Calculated properties

We ran r²SCAN on an O atom (bonded to 1 Ga and 2 Zn; 2.85 Å from the defect) at an O vacancy holding one H (charge +1; as H on metal; the missing O was bonded to 2 Ga and 1 Zn; nearest metals Ga at 1.8 Å, Zn at 2.0 Å, Ga at 2.8 Å, In at 2.9 Å and In at 3.4 Å) in amorphous InGaZnO4 (a-InGaZnO4) (remark: such values missed their lab check; a learned potential made the glass; includes a lasting rearrangement of the glass; the sign means little, as η is near 1) and found that its ¹⁷O quadrupolar coupling constant C_Q is 3.16 MHz and its asymmetry parameter η of the electric field gradient tensor is 0.96.
When the etch step (*O)3SiF + F(g) → (*O)2SiF2 + *O• (F• breaking the Si-O back bond, from the Si side) on α-cristobalite SiO2(101) with 4.9 F atoms per nm² (lateral cell area of 1.63 nm²) is calculated with r2SCAN+rVV10 (remark: not checked against measurements), the energy of adsorption before the reaction step (negative if bound) is -0.39 eV and the energy change from the separated reactants to the product is -1.02 eV.